DFT results

- r-TiAl₂, Pd_{Ti} defect, 1/8 substitution: DFT (PBEsol) substitutional energy 0.09 eV
- (101) Hf₅Fe₄Pd surface (P4/mmm), film thickness 9.1 Å: PET-OMat-S (machine-learned potential) E_surf 2.27 J/m2
- Sr3CaIrO6 (R-3c), F substituting for O, 1 in 24: r2SCAN meta-GGA (remark: doubtful: the cells may differ in a second way, such as a distortion that only some of them made, so their differences needn't come from the stated change) substitutional energy -1.33 eV
- SrTi₂O₅ (C2), Va_{Ti}[0] defect (site 1 of 3), 48-atom supercell, elemental reference states: MACE-MPA-0 (machine-learned potential) formation energy 11.15 eV
- Cu2ZnGeTe4 (I-4), Si substituting for Te, 1 in 16: DFT (PBEsol) substitutional energy 1.45 eV
- zinc-blende CdS (F4̄3m), Se_{S} defect, 1/16 substitution: DFT (PBEsol) unit-cell edge length a 5.848 angstrom, doped-site bond distance d_avg, averaged over the 4 nearest neighbours 2.619 angstrom, relative change in mean atomic volume 0.822 %
- VGeO₄ (I4̄), Va_{Ge}[0] defect, 30-atom host supercell: r2SCAN meta-GGA average outward displacement of the defect's nearest neighbors 0.297 angstrom, largest atomic shift in the host crystal 0.372 angstrom
- NiAuSnBi (P3m1): MACE-MPA-0 (machine-learned potential) compression modulus 83 GPa
- Sc₂BiS (Pmmn): DFT (PBEsol) volume per atom 21.6 Å3/atom
- SrAl2 (P6/mmm), (11-20) surface, 11.6 Å film: DFT-LDA (remark: doubtful: it includes the strain energy of another functional's geometry) E_surf 1.16 J/m2
- Ti2TaNbC4 (P4mm), (110) surface, 8.8 Å film: r2SCAN+SOC mean density of states in a window of roughly ±0.2 eV centred on E_F 0.201 states/eV per atom
- SrNi4In2 (I4/mcm), Al substituting for In, 1 in 8: PET-OMat-S (machine-learned potential) substitutional energy -0.71 eV
- Hf₅Ru₄Ni (P4/mmm): HSE06 hybrid DFT (remark: doubtful: it includes the strain energy of another functional's geometry) formation energy -0.86 eV per atom
- Ti₂IrAl₃ (P6₃/mmc): DFT (PBEsol) mean density of states in a window of roughly ±0.4 eV centred on E_F 0.926 states/eV per atom, spin polarization ratio near the Fermi energy 0.10 %, largest single-site spin moment (m_max) 0.425 μB
- Cr₂Pt₆B, (111) film, thickness ≈ 14 Å, indices referred to the ordered cell, V substituted for the outermost Cr: r2SCAN meta-GGA net magnetic moment μ 0.68 μB/atom
- δ-Pd₂Al₃, Ag_{Pd} defect, 1/18 substitution: HISS mean density of states in a window of roughly ±0.4 eV centred on E_F 0.193 states/eV per atom
- HfMnO₄ (P2/c), Va_{O}[0] defect (next to 1 Hf and 2 Mn), 24-atom host supercell: r2SCAN meta-GGA (remark: not the ground state) average outward displacement of the defect's nearest neighbors 0.071 angstrom, largest atomic shift in the host crystal 0.204 angstrom
- LaMnGe (P4/nmm), Va_{Mn}[0] defect, 24-atom host supercell: HSE06 hybrid DFT total magnetization of the cell 25.6 μB, largest single-site spin moment (m_max) 4.008 μB
- Sc₂Fe₃Cu (P6₃/mmc): r2SCAN meta-GGA unit-cell edge length a 4.956 angstrom, cell parameter along the c axis 8.320 angstrom, mass density 6.024 g/cm³, ⟨d_NN⟩ 2.608 angstrom, shortest interatomic distance 2.429 angstrom
- Sc₄Tl₃InSe₈ (R3̄m): MACE-MPA-0 (machine-learned potential) volume per atom 26.5 Å3/atom
- BaSrSn2Se4 (P2/m), Ag substituting for Sn (site 1 of 2), 1 in 8: r2SCAN meta-GGA (remark: doubtful: it includes the strain energy of another functional's geometry) substitutional energy 1.01 eV
- Cr₈C₅P₃ (C2): r2SCAN meta-GGA formation energy 0.37 eV per atom
- Ir₃ZnGa₂ (P4/mmm): PET-MAD-S 1.6 (machine-learned potential) formation energy -0.41 eV per atom
- PdAu₂In (I4̄m2), Va_{In}[0] defect, 32-atom supercell, elemental reference states: DFT (PBEsol) formation energy 1.57 eV
- face-centered cubic Ir: optB88-vdW mean density of states in a window of roughly ±0.4 eV centred on E_F 0.933 states/eV per atom
- Li₂TaO₃ (C2/m): DFT (PBEsol) formation energy -2.44 eV per atom
- Hf₅Ga₂C₃ (C2/m), P_{C} defect (site 2 of 2), 1/9 substitution: r2SCAN meta-GGA substitutional energy 0.73 eV
- Sc3Pd2Cu (P-3m1), (10-10) surface, 4.0 Å film: HSE06 hybrid DFT work function φ 3.06 eV
- Be₂Cu₄SnGeS₈ (C2): PBEsol+U hole effective mass (harmonic mean over directions) 0.459 m0
- (001) RuRhTe₄ surface (P2₁/c), film thickness 12.8 Å: DFT (PBEsol) work function φ 4.57 eV
- (101̄0) Y₃IrPd₂Al₃ surface (P6̄2m), film thickness 18.1 Å: HISS computed energy gap 0.00 eV
- Cs₂LaAgI₆, (10-10) film, about 7 Å thick, with chlorine in place of the outermost iodine: HSE06 hybrid DFT ionization potential (IP) 5.73 eV